First-principles data

BaPt2Ag (No. 166) | r2SCAN | volume: 25.5 Å³/atom
TmZnGa (P63mc) | r2SCAN | volume: 19.0 Å³/atom